{"compound": "Pb4SnS5", "space_group": "C2/m", "method": "PBEsol", "formation energy per atom [eV per atom]": -0.5}
{"compound": "Br1 F2 Hg1 Rb1", "space_group": "P21/m, #11", "system": "(010) slab, thickness t = 9.7 Å", "method": "PET-MAD-S 1.6 (machine-learned potential)", "γ_surf [J m⁻²]": 0.2}
{"compound": "Ag1 Au1 Cu2", "space_group": "P4/mmm, #123", "method": "MACE-MPA-0 (machine-learned potential)", "volume [Å^3/atom]": 15}
{"compound": "Y3ScO6", "space_group": "R-3", "system": "Na substituting for Sc (site 1 of 2), 1 in 4", "method": "PBEsol", "total spin moment ms of the cell [Bohr magnetons]": 2, "largest atomic spin magnetic moment [Bohr magnetons]": 0.177}
{"compound": "Ge2 La1 Pd1 Zn1", "space_group": "I-4m2, #119", "system": "nickel-on-zinc substitution, 1 in every 5 substituted", "method": "r2SCAN", "unit-cell parameter a [Å]": 4.267, "length of lattice vector c [Å]": 10.53, "⟨dNN⟩ (dopant site, 4-fold coordination) [Å]": 2.407, "volume change per atom [%]": -0.890}
{"compound": "Ag1 Au3 Hg2 O8", "space_group": "P-1, #2", "method": "r2SCAN", "volume [Å^3/atom]": 13}
{"compound": "Hg1 I4 Sn1 Tl2", "space_group": "C2/m, #12", "system": "magnesium-on-thallium substitution, x_Mg = 25%", "method": "DD-r²SCANH", "remark": "doubtful: the cells may differ in a second way, such as a distortion that only some of them made, so their differences needn't come from the stated change", "calculated maximum bandgap in the neighbourhood of the Fermi energy [eV]": 1.520, "calculated E_gap (HOMO-LUMO) [eV]": 1.326, "total spin moment ms of the cell [Bohr magnetons]": 1, "largest atomic spin magnetic moment [Bohr magnetons]": 0.352}
{"compound": "Ag1 Cu2 Mn1 Se4", "space_group": "I-42m, #121", "method": "r2SCAN", "unit-cell parameter a [Å]": 5.653, "length of lattice vector c [Å]": 11.16}
{"compound": "Ir1 Te2 Zr6", "space_group": "P31m, #157", "system": "neutral iridium-on-tellurium antisite defect, 27-atom simulation cell", "method": "vdW-DF-cx", "density of states N(E) averaged over approximately EF ± 0.4 eV [states/eV per atom]": 0.862}
{"compound": "BaGa3Al", "space_group": "I4mm", "method": "MACE-MPA-0 (machine-learned potential)", "C44 [GPa]": 39.38, "Poisson's ratio (Hill)": 0.252, "longitudinal wave velocity of the polycrystalline aggregate [km/s]": 4.027, "speed of sound (shear waves, polycrystal) [km/s]": 2.318, "θD^el [K]": 268.2}
{"compound": "La2Ir4InAs3", "space_group": "P-4m2", "system": "neutral As interstitial, 30-atom cell, from the pure elements", "method": "optPBE-vdW", "remark": "doubtful: it includes the strain energy of another functional's geometry", "ΔEf [eV]": 2.0}
{"compound": "UCr6P4", "space_group": "P-6m2", "method": "r²SCAN+rVV10", "density of states N(E) averaged over approximately EF ± 0.4 eV [states/eV per atom]": 1.091}
{"compound": "Ga8 N1", "space_group": "I4/mmm, #139", "method": "r2SCAN", "density of states N(E) averaged over approximately EF ± 0.4 eV [states/eV per atom]": 0.329}
{"compound": "Fe2 Si2 U1", "space_group": "I4/mmm, #139", "method": "PBEsol+SOC", "total magnetic moment per atom [Bohr magnetons per atom]": 0.0}
{"compound": "S3 Se1 V1 W1", "space_group": "P3m1, #156", "system": "antimony-on-sulfur substitution (site 1 of 6), 1 in every 18 substituted", "method": "BEEF-vdW", "density of states N(E) averaged over approximately EF ± 0.4 eV [states/eV per atom]": 0.356, "near-EF spin polarization [%]": -27.43, "total spin moment ms of the cell [Bohr magnetons]": 5.577, "largest atomic spin magnetic moment [Bohr magnetons]": 0.905}
{"compound": "H3 I1 Li1 N1", "space_group": "P21, #4", "system": "neutral argon interstitial defect, 48-atom simulation cell", "method": "r²SCAN+D3(BJ)", "maximum host-atom displacement [Å]": 0.897}